Simulation summary

formula & case & method & remark & result \\
\hline
clean (110)-oriented tungsten surface & one impact of a neutral 25 eV H atom, incident along the normal, aimed at a point 0.1 Å from the highest W atom, on a line that passes 0.10 Å from W at the top and 1.48 Å from W 2.1 Å below the top, slab at 0 K & r2SCAN molecular dynamics & one trajectory, not a mean; leaves out the loss to the electrons, which may be larger & kinetic energy of the atoms that stay (at the run's end, after 70 fs) 0.12 eV; gain in potential energy (at the run's end, after 70 fs) 0.37 eV; energy carried off by the damping that stands for the surrounding solid (at the run's end, after 70 fs) 0.00 eV \\
Cl-terminated Si(100)-(2×1) (one Cl per dimer atom) & one impact of a neutral 35 eV Ar atom, incident along the normal, on a line that passes 1.91 Å from Si 1.2 Å below the top and 0.14 Å from Si 2.5 Å below the top, slab at 0 K & r2SCAN molecular dynamics & the slab is thin for this impact; one trajectory, not a mean & kinetic energy of the atoms that stay (at the run's end, after 561 fs) 2.84 eV; gain in potential energy (at the run's end, after 561 fs) 13.22 eV; energy carried off by the damping that stands for the surrounding solid (at the run's end, after 561 fs) 9.56 eV \\
clean (111)-oriented copper surface & one impact of a neutral 25 eV Cl atom, incident along the normal, on a line that passes 0.71 Å from Cu at the top and 1.90 Å from Cu at the top, slab at 0 K & r2SCAN molecular dynamics & an atom too slow to escape was removed all the same; one trajectory, not a mean & kinetic energy of the atoms that stay (at the run's end, after 195 fs) 8.66 eV; gain in potential energy (at the run's end, after 195 fs) 8.35 eV; energy carried off by the damping that stands for the surrounding solid (at the run's end, after 195 fs) 5.01 eV \\
clean (111)-oriented platinum surface & one impact of a neutral 4 eV Xe atom, incident at 45° from the normal, on a line that passes 0.70 Å from Pt at the top and 1.57 Å from Pt at the top, slab at 0 K & r2SCAN molecular dynamics & one trajectory, not a mean & kinetic energy of the atoms that stay (at the run's end, after 449 fs) 0.55 eV; gain in potential energy (at the run's end, after 449 fs) 0.77 eV; energy carried off by the damping that stands for the surrounding solid (at the run's end, after 449 fs) 0.34 eV \\
fluorinated (-111) facet of m-HfO2 carrying 18.3 F per nm² & one impact of a neutral 25 eV Ar atom, incident along the normal, aimed at a point 0.1 Å from the middle of the widest gap between the top atoms, on a line that passes 1.73 Å from F 1.0 Å above the top and 1.85 Å from F 0.3 Å above the top, slab at 0 K & r2SCAN molecular dynamics & one trajectory, not a mean & kinetic energy of the atoms that stay (at the run's end, after 181 fs) 7.39 eV; gain in potential energy (at the run's end, after 181 fs) 7.61 eV; energy carried off by the damping that stands for the surrounding solid (at the run's end, after 181 fs) 2.16 eV \\
graphite(0001) surface & one impact of a neutral 66 eV Ar atom, incident along the normal, on a line that passes 0.70 Å from C at the top and 0.72 Å from C at the top, slab at 0 K & r2SCAN molecular dynamics & the whole top sheet rose, which only so small a cell allows; one trajectory, not a mean & kinetic energy of the atoms that stay (at the run's end, after 701 fs) 24.51 eV; gain in potential energy (at the run's end, after 701 fs) 21.36 eV; energy carried off by the damping that stands for the surrounding solid (at the run's end, after 701 fs) 21.07 eV \\
rearranged NH2/NH-functionalized a-Si3N4 surface & one impact of a neutral 5 eV H atom, incident along the normal, on a line that passes 1.12 Å from N 4.2 Å below the top and 0.41 Å from Si 5.2 Å below the top, slab at 0 K & r2SCAN molecular dynamics & the total energy wasn't well conserved; the error in the total energy is over a tenth of the energy lost; one trajectory, not a mean; a learned potential made the glass & kinetic energy of the atoms that stay (at the run's end, after 118 fs) 0.39 eV; gain in potential energy (at the run's end, after 118 fs) 0.30 eV; energy carried off by the damping that stands for the surrounding solid (at the run's end, after 118 fs) 0.13 eV \\